First-principles data

Within GGA-PBEsol, Co4N in Pm-3m (at a pressure of 16 GPa) is found to have a net moment of 1.20 μB/atom.
Pt5Ti2Al7 in Cmmm was studied in r²SCAN, where its energy of formation equals -0.90 eV/atom.
Within PET-OMat-S (machine-learned potential), Ru2Nb2C3 in C2/m (+2% biaxial strain in the (010) plane) is found to have an energy relative to the unstrained cell of 8.967 meV/atom and a mean in-plane stress, positive in tension of 5.777 GPa.
Cr3B4 in Immm was studied in HISS+SOC, where its density of states within about 0.2 eV of the Fermi level equals 0.299 states/eV per atom.